DFT results

[r2SCAN+rVV10] TiTa6Re5 [Cmmm]: incompressibility = 277 GPa